Computed values

| formula | space group | system | method | remark | result | lab value |
|---|---|---|---|---|---|---|
| O2SeYb2 | P-3m1 | - | HSE06 | - | cell length a 3.732 Å; unit-cell parameter c 6.669 Å; density ρ 9.437 g/cm^3; mean nearest-neighbour (NN) spacing 2.355 Å; average distance from Se to its 6 nearest neighbors 2.908 Å | a = 3.761, c = 6.697 Å (hexagonal La2O3 type) |
| BaCu2Sb2Se6 | P-1 | - | HISS | - | theoretical band-gap energy 1.55 eV | - |
| AlPd5Sc2 | Pbam | W dopant on a Sc site, 1 in every 8 substituted | HSE06 | - | substitution energy E_sub 5.08 eV | - |
| GaO4Ta | Pna2_1 | (010) surface, thickness t = 9.3 Å | HSE12 | - | ionization potential (IP) 9.47 eV | - |
| NaCl-type SSc | - | - | LDA | - | density of states within about 0.4 eV of the Fermi energy 0.486 states/eV per atom | - |
| AlAs3In5N3 | Cm | Si dopant on an As site (site 2 of 3), 1 in every 9 substituted | r2SCAN | - | density of states within about 0.4 eV of the Fermi energy 0.092 states/eV per atom | - |
| Ba3CaFe2O9 | P-3m1 | neutral Fe vacancy, 30-atom cell, from the pure elements | r2SCAN-L | doubtful: it includes the strain energy of another functional's geometry | ΔE_f 9.55 eV | - |
| MgMnPd6 | I4mm | (100) surface, 7.8 Å film | PBEsol | - | surface energy σ 1.79 J m-2 | - |
| GaSe | - | neutral Se-on-Ga antisite in a sheet, 36-atom cell | r2SCAN | doubtful | WF 5.39 eV | - |
| Ga3In2P2Sb3 | Cm | (010) surface, thickness t = 8.5 Å | HISS+SOC | - | theoretical smallest direct gap 1.802 eV | - |
| Lu2Po6Rb3Sc | C2/m | - | PBEsol | doubtful: it relaxed to a cell whose proportions differ from the given one's by over 8% | formation enthalpy -1.01 eV/atom | - |
| AlFeMnMoV | R3m | - | r2SCAN+rVV10 | - | density of states within about 0.4 eV of the Fermi energy 0.546 states/eV per atom | - |